Cu2 Ni3 Ti1 (P4/mmm) was studied in PBEsol, where its wavenumber of the lowest-lying optical phonon at the Brillouin zone centre (negative if imaginary) equals 134.2 1/cm.

F6 In1 La1 (Fm-3m) (+2% equibiaxial strain in (001), other strain components zero) was studied in PBEsol, where its static dielectric constant ε$_{0}$ equals 6.5.

Within r2SCAN, Cu1 Pd1 Sc1 (I4mm) is found to have a formation energy from the elements of -0.58 eV atom⁻¹.

Within PBEsol, Pb2 S1 Se2 Sn2 Te1 (Cm) is found to have a theoretical E$_{gap}$ of 0.00 eV.

Within PBEsol, Ge1 Zn2 (Fm-3m) is found to have a density of states within about 0.2 eV of the Fermi energy of 0.210 states/eV per atom, an average v$_{F}$ of 10.36 10⁵ m/s, a Hill shear modulus of 14.96 GPa, a Young's modulus (Voigt–Reuss–Hill average) of 41.98 GPa, a C$_{11}$ of 85.08 GPa and a C$_{12}$ of 65.51 GPa.

Mg2 S1 Se4 Zn3 (R3m) was studied in SevenNet-0 (machine-learned potential), where its formation energy from the elements equals -0.93 eV atom⁻¹.

As2 Cs1 K2 Mg1 Rb1 (R3m) was studied in MACE-MPA-0 (machine-learned potential), where its wavenumber of the lowest-lying optical phonon at the Brillouin zone centre (negative if imaginary) equals 29.36 1/cm.

Within WC, delafossite YCuO2 (R-3m) (+2.4% biaxial strain in the (0001) plane) is found to have a strain energy of 9.952 meV/atom and an average in-plane stress (σ$_{xx}$ + σ$_{yy}$)/2 (tensile > 0) of 4.299 GPa.

Within PBEsol, Li1 Na1 S4 Ta2 (P-3m1) (-0.5% biaxial strain parallel to (0001)) is found to have a strain energy of 0.676 meV/atom and an average in-plane stress (σ$_{xx}$ + σ$_{yy}$)/2 (tensile > 0) of -1.149 GPa.

Ga2 Te3 (Cc) was studied in PET-OMat-S (machine-learned potential), where its highest Gamma-point phonon wavenumber of the calculated cell equals 222.3 1/cm.

Within MACE-MPA-0 (machine-learned potential), Ga2 In2 S3 Se2 Te1 (P1) is found to have a bulk modulus B of 24 GPa.

Within r2SCAN, TiRuSi (I4mm) is found to have a formation energy from the elements of -0.65 eV atom⁻¹.

Within r2SCAN, Cu2HgSnS2Se2 (C2) is found to have a wavenumber of the lowest-lying optical phonon at the Brillouin zone centre (negative if imaginary) of 40.13 1/cm.

Within TM, Au1 Na1 P2 (Cm) (remark: doubtful: the cell isn't fully relaxed) is found to have a mean atomic volume of 22.0 Å3/atom.

Ge1 O4 Sr2 (P2$_{1}$/m) was studied in DD-r²SCANH, where its theoretical E$_{gap}$ equals 7.17 eV.

Within PBEsol, AlMo4 (I4/m) is found to have a mean atomic volume of 15.1 Å3/atom.